Computed values

1. the aqueous oxidation of the Al-N bond of Al(OH)2(H2O)-NH2 (a cluster model of AlN) by Br2, 3 further explicit waters, etchant at 1 mol/L, multistep oxidation: ωB97M-V/SMD//B3LYP-D4 (remark: this method missed its lab check; a structure keeps a stray imaginary mode; includes the metal's uptake of water; the metal may hold too few waters) ΔE(TS3, Al–N cleavage) relative to isolated reactants -33.7 kJ/mol
2. reaction in which H3PO4 cleaves the Ta–N bond of TaO(OH)2-NHTaO(OH)2, a model fragment of an oxidised tantalum nitride surface, in an aqueous medium, 3 added explicit waters, c(etchant) = 1 mol/L, via initial addition of the new group to the metal: ωB97M-V/SMD//B3LYP-D4 (remark: this method missed its lab check; no saddle was found, so a constrained structure stands in for it; includes the metal's uptake of water; the metal may hold too few waters; forms with a further bridge, which can be much lower, were left out) ΔE(TS3, Ta–N cleavage) relative to isolated reactants -193.9 kJ/mol
3. aqueous reaction of the HF2⁻ ion with Hf(OH)3-NHHf(OH)3 (a model cluster for the oxidised surface of hafnium nitride) that breaks the Hf–N bond, 3 added explicit waters, c(etchant) = 1 mol/L, via initial addition of the new group to the metal: ωB97M-V/SMD//B3LYP-D4 (remark: this method missed its lab check; no saddle was found, so a constrained structure stands in for it; includes the metal's uptake of water; the metal may hold too few waters; forms with a further bridge, which can be much lower, were left out) ΔE(TS3, Hf–N cleavage) relative to isolated reactants -266.8 kJ/mol
4. the aqueous cleavage of the Sc-N bond of ScCl2(H2O)-NHSc(OH)2(H2O) (a cluster model of ScN) by H2O2 (keeping its O-O bond), 3 further explicit waters, etchant at 1 mol/L, a path on which the metal first binds the new group: ωB97M-V/SMD//B3LYP-D4 (remark: this method missed its lab check; no saddle was found, so a constrained structure stands in for it; includes the metal's uptake of water; the metal may hold too few waters; forms with a further bridge, which can be much lower, were left out) ΔE(TS3, Sc–N cleavage) relative to isolated reactants -112.0 kJ/mol